| Crystal | System | Functional | Remark | Result |
|---|---|---|---|---|
| NH2/NH-terminated amorphous Si3N4 (4.3 NH2/nm², 4.3 NH/nm²) | Mo(CO)6 adsorbed on a full inhibitor layer of butanoic acid (bound by nPrCOOH + NH2* → C4H7O2* + NH3; 4.3 per nm²), less one molecule per cell,, in-plane cell area 1.16 nm² | transition-state theory on optB88-vdW//r²SCAN+rVV10 | not checked against measurements; one patch of a glass that a learned potential made; the slab has a lower form; with estimated vibrations | Arrhenius activation energy Ea,des for desorption of the intact molecule, T = 250 °C 0.70 eV; common logarithm of k_des in s⁻¹ for the molecularly adsorbed species leaving intact at 150 °C 8.0; common logarithm of k_des in s⁻¹ for the molecularly adsorbed species leaving intact at 250 °C 9.6; common logarithm of k_des in s⁻¹ for the molecularly adsorbed species leaving intact at 350 °C 10.7 |
| surface reaction Al(C2H5)2(CH3O)_ads → Al(C2H5)(CH3O)_ads + C2H5_ads on Al3Ta(110), Al termination | - | harmonic transition-state theory on r²SCAN+rVV10//rev-vdW-DF2 | the same calculation in rev-vdW-DF2 missed its lab check on barriers; an earlier saddle may be higher; no saddle, and the path may rise further | 200 °C forward rate constant, log10(k/s⁻¹) 11.2; 300 °C forward rate constant, log10(k/s⁻¹) 11.8; 400 °C forward rate constant, log10(k/s⁻¹) 12.2; log10 kb (s⁻¹ per site, unit coverages) at 300 °C 13.1; log10 of the probability of reaction per surface impingement from the gas at 300 °C 0.0 |
| m-zirconia | osmium substituting for zirconium, total spin moment of 3 μB in the +1 charge state and 2 μB in the 0 charge state | DD-r²SCAN | such values missed their lab check | vertical emission energy for radiative capture of an electron by the defect in charge state +1 2.01 eV; vertical optical ionization energy, electron to the conduction band, initial charge state 0 3.75 eV |
| reduced-density amorphous InGaZnO4 (ρ = 5.24 g cm⁻³) | Ga atom (bonded to 4 O; 3.15 Å from the defect) at interstitial H (charge -1; as H on metal; nearest metals Ga at 1.6 Å, Ga at 2.5 Å, In at 2.7 Å, Ga at 3.2 Å and Ga at 3.8 Å) | r2SCAN meta-GGA | such values missed their lab check; a learned potential made the glass; usually not the lowest form at this charge | ⁷¹Ga quadrupolar coupling constant C_Q -14.4 MHz; η (EFG) 0.72 |
| vacuum-separated HfO2 (001) slab containing 12 cation layers and constructed from the monoclinic structure (space group P21/c) | unpassivated | LDA on r²SCAN+rVV10 geometries | not checked against measurements | surface energy σ (mean of both faces) 2.0 J/m²; excess energy over the monoclinic bulk crystal (space group P21/c) 272.0 meV per cation; vacuum-level difference ΔE_vac between the two sides (absolute value) 0.00 eV |
| Ta atom at the [1-210]-axis symmetric tilt grain boundary on the (20-21) plane of hcp Ru | solute replacing Ru at 3.5 Å from the GB plane, coverage of 1 atom per 0.72 nm² | r2SCAN meta-GGA | this method missed its lab check | segregation energy ΔE_seg from a bulk Ru substitutional site (negative if bound) 0.00 eV |
| electron-impact dissociative attachment of MoOCl4 gas forming MoCl4 and O⁻ | - | PBE0-D3(BJ)//ωB97X-D3(BJ) | not checked against measurements | thermochemical reaction threshold ΔE(0 K) 3.08 eV |
| AlF3/α-cristobalite SiO2(101), single-silanol density 4.9 nm⁻² | 0.61 intact molecules per nm² | ωB97M-V//r²SCAN+rVV10 | the same calculation in r2SCAN+rVV10 missed its lab check; counts from the monomer, though the vapour can be largely dimers | Ead (negative values indicate attraction to the surface) -1.87 eV |
| the gas-phase dissociative electron attachment e⁻ + Ta(NtBu)Cl → TaCl + NtBu⁻ | - | r²SCAN-D4//ωB97X-D3(BJ) | not checked against measurements; includes a large, rough spin-orbit shift; a ground state's spin is unsure | thermochemical reaction threshold ΔE(0 K) 5.81 eV |
| amorphous Al2O3 with 7.2 OH/nm² | reaction Mo(CO)6 → Mo(CO)5* + CO at a full inhibitor layer of butylphosphonic acid (bound by BuPO3H2 + OH* → PC4H10O3* + H2O; 5.4 per nm²), surface cell area 1.11 nm², p = 10 Pa | transition-state theory on r²SCAN+rVV10 | not checked against measurements; a structure isn't fully relaxed; from a constrained structure, not a true saddle; one patch of a glass that a learned potential made; the reference layer relaxed to a lower form; the slab has a lower form; with estimated vibrations | log10 of the prefactor of the reaction from the adsorbed state in s⁻¹ at 250 °C 12.3; base-10 logarithm of the unimolecular rate constant from the adsorbed state in s⁻¹ at 250 °C -104.0 |
| bare Mo(110) | reaction [C5HF6O2]* + Mo(CO)6 → [C5HF6O2]Mo(CO)5* + CO at a full inhibitor layer of hexafluoroacetylacetone (enol) (bound by Hhfac → C5HO2F6* + ½ H2; 2.6 per nm²), 1.54 nm² cell | r²SCAN+rVV10 | an unconfirmed saddle | Bader charge of the reacting O atom at the transition state -1.15 e; Bader charge of the reacting Mo atom at the transition state 1.44 e; Bader charge of the reacting C atom at the transition state 1.17 e |
| intact N2 molecule in the interstitial space of amorphous In–Ga–Zn oxide (In/Ga/Zn = 1/4/1) | next to a void, where at charge 0 it settles as molecular N2, one N forming a 2.44 Å bond to Zn and the other lacking metal bonds, Fermi level at the bottom of the conduction band, N2 gas as the reference state | HISS | a learned potential made the glass; not checked against measurements; without dispersion; one site in one model | E_form, charge state 0 1.00 eV |
| Ge-alloyed polar Pca2₁ ZrO2 with Ge on 3.12% of cation sites | σ = 0, Zr31GeO64 SQS (one configuration), homogeneous P reversal through P4_2/nmc | r²SCAN+rVV10 | not checked against measurements | ferroelectric switching barrier 21.9 meV per formula unit; energy of the switched state referenced to the as-built state, dopants staying on the same sites 0.1 meV per formula unit; switched charge density along c divided by two (Ps) 48.9 μC/cm² |
| pseudomorphic V overlayer on clean TaC(100) | - | RPBE | the same calculation in r2SCAN+rVV10 missed its lab check on wetting | ΔE per atom for adding monolayer 1 from unstrained bulk metal (< 0 for wetting) 0.84 eV; ΔE per atom for adding monolayer 2 from unstrained bulk metal -0.52 eV; ΔE per atom for adding monolayer 3 from unstrained bulk metal -0.12 eV; difference in surface energy between the 1 ML-covered and clean substrate, film atoms referenced to the bulk metal 1.36 J/m²; binding energy per atom of the first monolayer relative to free atoms (positive = bound) 3.99 eV |
| gaseous AsO2Br | name: bromodioxoarsenic | binary-encounter-Bethe (BEB) theory on Hartree-Fock orbitals with an ωB97M-V threshold | not checked against measurements | total electron-impact ionization cross section at the peak 8.62 Å²; electron energy E_max at peak ionization cross section 82 eV |
| gas-phase dissociative ionization e⁻ + 4-CF3C6H4NH2 → C7H5F3N (SMILES [NH]c1ccc(C(F)(F)F)cc1) + H⁺ + 2 e⁻ | parent molecule: 4-(trifluoromethyl)aniline | r²SCAN-D4//ωB97X-D3(BJ) | - | thermochemical reaction threshold ΔE(0 K) 17.41 eV |